crystal & space group & case & theory & remark & result \\
\hline
AcCuGe & P6_3/mmc, hexagonal & - & DFT (r2SCAN) & - & ρ 8.38 g/cm^3; ΔE vs. competing phases -60 meV atom⁻¹; cohesive energy 4.44 eV per atom; DOS at the Fermi level 0.19 per eV per atom \\
AcPtSn & Pnma & - & r2SCAN+rVV10 & - & ρ 11.75 g/cm^3; ΔE vs. competing phases 21 meV atom⁻¹; cohesive energy 5.55 eV per atom; DOS at the Fermi level 0.74 per eV per atom \\
0.7 um Al3InP4 (dopant conc. 3E+16 cm-3) & - & - & VASP (mBJ) & an upper limit & log₁₀ tunnelling current density at breakdown -20 A/cm² \\
Ba2PtRb & P3m1, trigonal & - & r2SCAN+rVV10 & - & cell volume per atom 54.6 A^3/atom \\
wurtzite-kesterite Cu2GeO4Zn & - & - & DFT (r2SCAN) & - & magnetization M 0.00 μB/atom \\
Cl4InKTl2 & Fmm2, orthorhombic & - & r2SCAN+rVV10 & - & computed electronic band gap 1.64 eV \\
MoNaO2 & P-1, triclinic & - & r2SCAN+U & - & cell volume per atom 10.6 A^3/atom \\
Ge3Hf2Sb & P4mm, tetragonal & - & DFT (r2SCAN) & - & cell volume per atom 19.6 A^3/atom \\
Hf2Ti5Al13 & Pmm2 & - & DFT (r2SCAN) & - & ρ 4.83 g/cm^3; ΔE vs. competing phases 22 meV atom⁻¹; cohesive energy 4.60 eV per atom; DOS at the Fermi level 0.38 per eV per atom \\
Au2O6PdTi & P-1, triclinic & - & rev-vdW-DF2 & - & magnetization M 0.00 μB/atom \\
Y2Os2I & P-6m2 & face: (0 0 1) & a learned potential, on slabs that it relaxed and DFT didn't & - & weighted surface energy ⟨γ⟩ from the Wulff construction (slabs optimised with an ML potential, not with DFT) 0.73 J/m²; Wulff area fraction of the main facet family from slabs relaxed with a machine-learning potential but not with DFT 62 %; Wulff shape flatness (MLIP-relaxed slabs, no DFT relaxation) 3.94; elongation of the Wulff polyhedron based on surface slabs relaxed by a machine-learned force field instead of DFT 1; sphericity of the equilibrium crystal shape from slabs relaxed with a machine-learning potential rather than DFT 0.71; relative area of the {001} form in the equilibrium morphology (slabs optimised with a machine-learning force field, not by DFT) 62 % \\
Ge4O14Pb3SnZn & C2, monoclinic & - & r2SCAN+U, scaled to measurement & - & Mn²⁺ emission energy (r2SCAN+U) 1.84 eV \\
NbAs & I41md & - & DFT (r2SCAN) & - & E_f -0.79 eV per atom \\
Ba2CuFeO5 & P4/mmm, tetragonal & neutral O-site vacancy & r2SCAN+U & - & vacancy-induced Δμ_tot 0.01 μB \\
H2N–Si–O–Si(O)(O)–H dimers at +1% strain & - & - & VASP (PBE, initial state) & - & O 1s binding energy shift -0.22 eV; Si(2p) core-electron binding energy shift at the right atom 1.34 eV \\
bazirite (barium zirconium trisilicate) & - & - & DFT (r2SCAN) & - & magnetization M 0.00 μB/atom \\
WC/2.8 nm HfO2/0.4 nm SiO2 gate stack with 1 N in the O layer & - & - & our DFT code (LDA) & - & V_th 0.386 V; log10 gate leakage -7.20 A/cm²; sheet carrier concentration in the channel 5.00 10¹²/cm²; Φ_m,eff 4.59 eV; interfacial work of separation 4.53 J/m² \\
(310)-oriented A15 AlMo3 surface & - & - & DFT (r2SCAN) & - & surface energy γ 3.10 J/m² \\
Ni3Sc2Sn2 & P-4m2, tetragonal & - & DFT (r2SCAN) & - & E_f -0.59 eV per atom \\
(001)-oriented Cu3Gd2Sn6 surface & I4mm, tetragonal & - & RPBE & - & RPBE activation energy for NH3* dissociation 1.25 eV; dissociative adsorption barrier of gas-phase NH3 (RPBE) 0.59 eV; final-state energy E_FS for NH3 dissociation (adjacent fragments, RPBE) 0.00 eV; transition-state energy E_TS for dissociative adsorption of NH3 with the RPBE functional 0.59 eV; adsorption energy of intact NH3 (RPBE) -0.65 eV \\
NaO2Ta & P6_3/mmc, hexagonal & - & hybrid DFT (HSE06) & - & computed smallest direct band-gap energy E_g,dir 2.38 eV \\
Ba3CaO20Pd4Tb8 & Pnc2, orthorhombic & pair: Ba Ca & PET-OMat, in a cluster expansion on structures that the potential relaxed and DFT didn't & - & proportion of antisites at 1000 K predicted by a cluster expansion of machine learning interatomic potential energies 72.5 %; energy of ordering from the cluster expansion of a machine-learned force field 1 meV atom⁻¹ \\
GaAs grown in a hydrogen ambient (10^−1 bar, 475 °C, anion share 0.33) with Zn at a doping level of 10^17 cm⁻³ and given a post-growth anneal at 475 °C & - & - & VASP (PBEsol with hybrid band edges) & - & log₁₀ of the free-hole density n_h in cm⁻³ 16.98; acceptor level measured from the valence-band edge 0.0223 eV; supersaturation (μ − μ_sat) -0.508 eV \\
(100)-oriented I4PbSn surface & C2/m, monoclinic & - & band alignment in G0W0 (on r2SCAN's bands) & - & ionisation energy of the most stable surface (G₀W₀) 6.93 eV; G0W0 electron affinity 3.82 eV \\